DFT results

1. intermetallic IrInBi(110) surface (F-43m), d_slab = 9.1 Å: r²SCAN (remark: doubtful: it includes the strain energy of another functional's geometry) surface energy γ 0.8 J/m²
2. MnCo2Ge (Fm-3m), (110) surface, 8.0 Å film: GGA-PBEsol total magnetic moment per atom 1.1 Bohr magnetons per atom
3. NbW3Se3S5 (Pm): r²SCAN (remark: doubtful: it includes the strain energy of another functional's geometry) mixing enthalpy with respect to Pm NbW3Se8 and Pm NbW3S8 -3.115 meV atom⁻¹
4. cadmium manganese telluride Cd2Mn3Te5 (Cm), antimony replacing tellurium (site 4 of 5), substituted fraction x = 1/15: r²SCAN (remark: not the ground state) cell spin magnetic moment 44 μB, largest local magnetic moment (spin contribution) 4.432 μB
5. fcc Ir (Fm-3m), neutral N interstitial, 27-atom cell: GGA-PBEsol density of electronic states g(E) within roughly 0.4 eV on either side of the Fermi level 0.898 states/eV per atom
6. Ag (Fm-3m), (001) surface, 6.1 Å film: GGA-PBE (remark: doubtful: it includes the strain energy of another functional's geometry) surface energy γ 0.8 J/m² [experiment: Ag (Fm-3m): mean surface energy = 1.13 J/m²]
7. cubic perovskite RbMgF3, neutral vacancy on the fluorine sublattice, relative to the pure elements, supercell of 35 atoms: GGA-PBE energy of formation 6.7 eV
8. ordered Sn0.5Si0.5O2 (C2): PBE+D3(BJ) electron effective mass m* 0.62 m_0
9. In2NAs (P3m1), Cd substituting for In (site 3 of 6), 5.56% Cd: GGA-PBEsol a 3.861 Å, lattice parameter c 19.67 Å, mean distance between the dopant and its 4 nearest neighbours 2.360 Å, lattice volume change on a per-atom basis -0.306 %
10. chromium molybdenum silicide Cr3Mo3Si2 (R32): LDA (remark: doubtful: it includes the strain energy of another functional's geometry) mixing enthalpy with respect to Pm-3n Cr3Si and Pm-3n Mo3Si 44.93 meV atom⁻¹
11. tin sulfide SnS, nanosheet: GGA-PBEsol a 4.033 Å, unit-cell parameter b 4.112 Å, mean nearest-neighbor separation 2.558 Å, distance between the outermost atomic planes 2.844 Å, mean S–neighbor distance (3 nearest neighbors) 2.690 Å
12. platinum palladium silicide PtPdSi (I-4m2), silver replacing palladium, substituted fraction x = 1/8: GGA-PBE density of electronic states g(E) within roughly 0.4 eV on either side of the Fermi level 0.446 states/eV per atom